{"compound": "CaY2Se4", "space_group": "Imma", "system": "Bi substituting for Se (4-fold site), 1 in 32", "method": "GGA-PBEsol", "energy of substitution [eV]": 3.31}
{"compound": "(100)-oriented monoclinic TlHfSe2Cl surface", "space_group": "No. 11", "system": "film 8.2 angstroms in thickness", "method": "r2SCAN+rVV10", "electron affinity (EA) [eV]": 3.76}
{"compound": "tetragonal V2MnRu3", "space_group": "No. 123", "method": "GGA-PBEsol", "remark": "not the ground state", "net magnetic moment μ [Bohr magnetons per atom]": 0.71}
{"compound": "rhombohedral SrBi2TiO6", "space_group": "No. 146", "system": "Ge at the Bi position (6-fold site), substituted fraction x = 1/6", "method": "HSE06 hybrid DFT", "calculated widest DOS gap near the Fermi level EF [eV]": 1.179, "calculated E_LUMO − E_HOMO [eV]": 1.179, "net magnetic moment of the simulation cell (spin only) [Bohr magnetons]": 1, "highest spin moment of any atom [Bohr magnetons]": 0.182}
{"compound": "cubic Cs2MgFeC6N6", "space_group": "No. 225", "method": "GGA-PBEsol", "a-axis length [Å]": 10.34}
{"compound": "cubic CrAsSe", "space_group": "No. 198", "system": "neutral H interstitial, 24-atom cell, μi = μi(pure element)", "method": "r2SCAN+rVV10", "energy of formation [eV]": 1.04}
{"compound": "hexagonal TaMnB4", "space_group": "No. 191", "system": "Co at the Mn position, substituted fraction x = 1/8", "method": "SOGGA", "remark": "doubtful: it includes the strain energy of another functional's geometry", "energy of substitution [eV]": 0.82}
{"compound": "tetragonal BaAg2Al2", "space_group": "No. 139", "method": "GGA-PBEsol", "cell volume per atom [Å^3/atom]": 23.1}
{"compound": "tetragonal Au5SiSb", "space_group": "No. 123", "system": "In at the Au position (12-fold site), substituted fraction x = 1/20", "method": "HSE06 hybrid DFT", "DOS within ~0.4 eV of EF [states/eV per atom]": 0.228}
{"compound": "rhombohedral Sc2Se3", "space_group": "No. 166", "method": "sX-LDA", "calculated lowest direct band-gap energy E_dir [eV]": 2.579, "directionally averaged hole effective mass (harmonic mean) [m0]": 0.698, "observed": "Sc2Se3 (Fddd): band gap 2.13 eV"}
{"compound": "(101)-oriented tetragonal Ru2Al3 surface", "space_group": "No. 139", "system": "film 6.0 angstroms in thickness", "method": "PET-MAD-S 1.6 (machine-learned potential)", "surface energy [J/m²]": 2.70}
{"compound": "(010)-oriented monoclinic Ti5MoC6 surface", "space_group": "No. 12", "system": "film 9.1 angstroms in thickness", "method": "GGA-PBEsol", "WF [eV]": 3.73}
{"compound": "monoclinic WMo2ReSe8", "space_group": "No. 6", "method": "r2SCAN+D3(BJ)", "calculated VBM–CBM gap [eV]": 0.00}
{"compound": "TaWSi", "space_group": "Pnma", "system": "Nb substituting for Ta, 1 in 8", "method": "HSE06 hybrid DFT", "energy of substitution [eV]": -0.18}
{"compound": "tetragonal HfTaV2Ge2", "space_group": "No. 99", "system": "neutral Ta monovacancy, supercell of 24 atoms", "method": "r2SCAN meta-GGA", "average outward displacement of the defect's nearest neighbors [Å]": -0.073, "maximum atomic displacement in the host lattice [Å]": 0.093}
{"compound": "orthorhombic BaSO4", "space_group": "No. 62", "system": "Cs at the Ba position, substituted fraction x = 1/8", "method": "r2SCAN meta-GGA", "net magnetic moment of the simulation cell (spin only) [Bohr magnetons]": 1, "highest spin moment of any atom [Bohr magnetons]": 0.098}
{"compound": "tetragonal VPd5Au2", "space_group": "No. 139", "system": "neutral vanadium monovacancy, 32-atom cell, μi = μi(pure element)", "method": "PET-OMat-S (machine-learned potential)", "energy of formation [eV]": 2.18}
{"compound": "(100)-oriented tetragonal U2Co2In surface", "space_group": "No. 127", "system": "film 3.7 angstroms in thickness", "method": "r2SCAN meta-GGA", "DOS within ~0.2 eV of EF [states/eV per atom]": 1.525}
{"compound": "tetragonal Ba3NiO5", "space_group": "No. 140", "method": "r2SCAN+rVV10", "DOS within ~0.4 eV of EF [states/eV per atom]": 0.443, "spin polarization near the Fermi level [%]": -65.01, "highest spin moment of any atom [Bohr magnetons]": 1.979}
{"compound": "(001)-oriented cubic NbGe surface", "space_group": "No. 198", "system": "film 12.7 angstroms in thickness", "method": "r2SCAN meta-GGA", "WF [eV]": 4.10}
{"compound": "tetragonal Rb4Li4SeSTe2", "space_group": "No. 107", "method": "r2SCAN meta-GGA", "cell volume per atom [Å^3/atom]": 28.8}
{"compound": "Ba2Pt2Al", "space_group": "R-3m", "method": "HSE06 hybrid DFT", "calculated VBM–CBM gap [eV]": 0.00}
{"compound": "triclinic Ba5Mg4In4", "space_group": "No. 2", "method": "vdW-DF-cx", "DOS within ~0.4 eV of EF [states/eV per atom]": 0.803}
{"compound": "Mo5S3Se7", "space_group": "Cm", "method": "DFT-LDA", "directionally averaged hole effective mass (harmonic mean) [m0]": 0.849}
{"compound": "orthorhombic Sc4As3Te", "space_group": "No. 65", "method": "r2SCAN+SOC", "DOS within ~0.4 eV of EF [states/eV per atom]": 0.292}
{"compound": "tetragonal TiTaMoAl", "space_group": "No. 99", "system": "Hf at the Ta position, substituted fraction x = 1/8", "method": "GGA-PBEsol", "energy of substitution [eV]": -0.04}
{"compound": "trigonal WH", "space_group": "No. 164", "system": "Ta at the W position, substituted fraction x = 1/18", "method": "HSE06 hybrid DFT", "DOS within ~0.4 eV of EF [states/eV per atom]": 0.299}
{"compound": "InSbSTe2", "space_group": "Pm", "system": "sheet, 2 layers", "method": "HSEsol", "remark": "doubtful", "ionization potential (IP) [eV]": 5.72}
{"compound": "tetragonal CaYPd5Si2", "space_group": "No. 123", "system": "neutral Pd monovacancy (12-fold site), 36-atom cell, μi = μi(pure element)", "method": "r2SCAN meta-GGA", "energy of formation [eV]": 1.75}
{"compound": "(110)-oriented orthorhombic Y4CN surface", "space_group": "No. 74", "system": "film 10.0 angstroms in thickness", "method": "GGA-PBEsol", "calculated VBM–CBM gap [eV]": 0.00}
{"compound": "tetragonal SrPdRhGe2", "space_group": "No. 129", "system": "neutral Rh monovacancy, supercell of 30 atoms", "method": "r2SCAN meta-GGA", "average outward displacement of the defect's nearest neighbors [Å]": -0.065, "maximum atomic displacement in the host lattice [Å]": 0.115}
{"compound": "trigonal Cd5HgTe6", "space_group": "No. 157", "method": "GGA-PBEsol", "cell volume per atom [Å^3/atom]": 34.3}